Au$_4$HgIn$_3$ (Pmm2, orthorhombic)
functional: r2SCAN+rVV10
ρ: 13.45 g/cc
ΔE vs. competing phases: 18 meV atom⁻¹
cohesive energy per atom: 3.18 eV per atom
total density of states (TDOS) at E$_F$: 0.31 per eV per atom

orthorhombic LaScO$_3$ (Pnma, orthorhombic)
functional: r2SCAN+rVV10
ρ: 5.83 g/cc
ΔE vs. competing phases: -72 meV atom⁻¹
cohesive energy per atom: 7.30 eV per atom
experiment: density = 5.786 g/cm³ (perovskite, from unit-cell volume)

ZrAsTe (Immm, orthorhombic)
functional: r2SCAN+D4
ρ: 6.82 g/cc
ΔE vs. competing phases: -9 meV atom⁻¹
total density of states (TDOS) at E$_F$: 0.11 per eV per atom

ZrMnSi$_2$ (Immm, orthorhombic)
functional: r²SCAN
ρ: 5.67 g/cc
ΔE vs. competing phases: 8 meV atom⁻¹
cohesive energy per atom: 5.21 eV per atom
total density of states (TDOS) at E$_F$: 0.36 per eV per atom

Sc$_{11}$Rh$_4$In$_9$ (Cmmm, orthorhombic)
functional: r2SCAN+rVV10
ρ: 6.58 g/cc
ΔE vs. competing phases: -2 meV atom⁻¹
cohesive energy per atom: 4.65 eV per atom
total density of states (TDOS) at E$_F$: 0.44 per eV per atom

Hf$_2$AlC MAX phase (P6$_3$/mmc, hexagonal)
functional: PBEsol
ρ: 10.10 g/cc
ΔE vs. competing phases: 7 meV atom⁻¹
total density of states (TDOS) at E$_F$: 0.27 per eV per atom
experiment: density = 9.94 g/cm³ (theoretical density from lattice parameters)

Ti3VO8 (C222)
functional: r2SCAN+U
ρ: 3.90 g/cc
ΔE vs. competing phases: 109 meV atom⁻¹

SmPdZn (P$\bar{6}$2m, hexagonal)
functional: r²SCAN
ρ: 8.83 g/cc
ΔE vs. competing phases: 9 meV atom⁻¹
total density of states (TDOS) at E$_F$: 0.66 per eV per atom

HoTiSi (P4/nmm, tetragonal)
functional: r²SCAN
ρ: 6.57 g/cc
ΔE vs. competing phases: -36 meV atom⁻¹
total density of states (TDOS) at E$_F$: 0.41 per eV per atom

Ag$_2$AlBS$_4$ (I$\bar{4}$, tetragonal)
functional: r²SCAN
ρ: 4.26 g/cc
ΔE vs. competing phases: 29 meV atom⁻¹
cohesive energy per atom: 4.02 eV per atom

RuIr$_4$ (I4/m, tetragonal)
functional: r²SCAN
ρ: 20.56 g/cc
ΔE vs. competing phases: 8 meV atom⁻¹
cohesive energy per atom: 6.99 eV per atom
total density of states (TDOS) at E$_F$: 0.83 per eV per atom

NbVO5 (P4/nmm)
functional: r²SCAN
ρ: 3.96 g/cc
ΔE vs. competing phases: 8 meV atom⁻¹
cohesive energy per atom: 6.33 eV per atom

AgCdF3 (R3c)
functional: r2SCAN+rVV10
ρ: 6.34 g/cc
ΔE vs. competing phases: 60 meV atom⁻¹
cohesive energy per atom: 3.36 eV per atom

BaAs$_3$ (C2/m, monoclinic)
functional: r²SCAN
ρ: 5.36 g/cc
ΔE vs. competing phases: -19 meV atom⁻¹
cohesive energy per atom: 3.44 eV per atom
total density of states (TDOS) at E$_F$: 0.04 per eV per atom

MnPt$_{12}$In$_3$ (P4/mmm, tetragonal)
functional: r²SCAN
ρ: 17.92 g/cc
ΔE vs. competing phases: 6 meV atom⁻¹
cohesive energy per atom: 5.36 eV per atom
total density of states (TDOS) at E$_F$: 0.86 per eV per atom

BeAl$_2$SiN$_4$ (Pc, monoclinic)
functional: r²SCAN
ρ: 3.27 g/cc
ΔE vs. competing phases: 20 meV atom⁻¹
cohesive energy per atom: 5.85 eV per atom

orthorhombic MgSiN$_2$ (Pna2$_1$, orthorhombic)
functional: r2SCAN+rVV10
ρ: 3.16 g/cc
ΔE vs. competing phases: -215 meV atom⁻¹
cohesive energy per atom: 5.48 eV per atom
experiment: density = 3.12 g/cm³ (X-ray density, X-ray powder diffraction)

beta-TaON (P21/c)
functional: r2SCAN+rVV10
ρ: 11.02 g/cc
ΔE vs. competing phases: -81 meV atom⁻¹
cohesive energy per atom: 7.57 eV per atom

BSe (R$\bar{3}$m, rhombohedral)
functional: r2SCAN+rVV10
ρ: 4.58 g/cc
ΔE vs. competing phases: 12 meV atom⁻¹
cohesive energy per atom: 4.71 eV per atom

RbSF$_5$ (Pnma, orthorhombic)
functional: r2SCAN+rVV10
ρ: 3.23 g/cc
ΔE vs. competing phases: -37 meV atom⁻¹
cohesive energy per atom: 3.37 eV per atom

ZnInAsSe (Pmn2$_1$, orthorhombic)
functional: r2SCAN+rVV10
ρ: 5.49 g/cc
ΔE vs. competing phases: 32 meV atom⁻¹
cohesive energy per atom: 3.09 eV per atom

ZnFeCrO$_4$ (Imma, orthorhombic)
functional: r²SCAN
ρ: 5.37 g/cc
ΔE vs. competing phases: 13 meV atom⁻¹
cohesive energy per atom: 4.95 eV per atom

austinite (CaZn(AsO$_4$)(OH))
functional: r²SCAN
ρ: 4.33 g/cc
ΔE vs. competing phases: -19 meV atom⁻¹
cohesive energy per atom: 4.52 eV per atom
experiment: density = 4.13 g/cm³ (austinite)

orthorhombic YP$_5$O$_{14}$
functional: r²SCAN
ρ: 3.11 g/cc
ΔE vs. competing phases: -20 meV atom⁻¹
cohesive energy per atom: 5.58 eV per atom

chalcopyrite CdSnAs$_2$ (I$\bar{4}$2d, tetragonal)
functional: r2SCAN+rVV10
ρ: 5.65 g/cc
ΔE vs. competing phases: -52 meV atom⁻¹
cohesive energy per atom: 2.91 eV per atom
total density of states (TDOS) at E$_F$: 0.00 per eV per atom
experiment: density = 5.72 g/cm³ (chalcopyrite)

ZrRuCu (Cmcm)
functional: r²SCAN
ρ: 8.87 g/cc
ΔE vs. competing phases: 211 meV atom⁻¹
cohesive energy per atom: 5.56 eV per atom
total density of states (TDOS) at E$_F$: 0.65 per eV per atom

Nb$_{13}$Pd$_3$ (R$\bar{3}$m, rhombohedral)
functional: r²SCAN
ρ: 9.16 g/cc
ΔE vs. competing phases: 41 meV atom⁻¹
cohesive energy per atom: 6.08 eV per atom
total density of states (TDOS) at E$_F$: 0.89 per eV per atom

Y$_2$SeCl$_2$ (R$\bar{3}$m, rhombohedral)
functional: r2SCAN+D4
ρ: 4.27 g/cc
ΔE vs. competing phases: 39 meV atom⁻¹
total density of states (TDOS) at E$_F$: 0.41 per eV per atom

ScNi$_2$In (Fm$\bar{3}$m, cubic)
functional: r²SCAN
ρ: 7.65 g/cc
ΔE vs. competing phases: 10 meV atom⁻¹
cohesive energy per atom: 4.37 eV per atom
total density of states (TDOS) at E$_F$: 0.59 per eV per atom

CuMg$_2$InSe$_4$ (Pmn2$_1$, orthorhombic)
functional: r2SCAN+rVV10
ρ: 4.48 g/cc
cohesive energy per atom: 3.62 eV per atom

Pd2CuBe (P4/mmm)
functional: r²SCAN
ρ: 9.74 g/cc
ΔE vs. competing phases: -13 meV atom⁻¹
cohesive energy per atom: 4.37 eV per atom
total density of states (TDOS) at E$_F$: 0.22 per eV per atom

Zr$_3$Si$_2$ (P4/mbm, tetragonal)
functional: rev-vdW-DF2
ρ: 5.91 g/cc
ΔE vs. competing phases: -32 meV atom⁻¹
total density of states (TDOS) at E$_F$: 0.83 per eV per atom
experiment: density = 5.86 g/cm³ (D5_a tetragonal)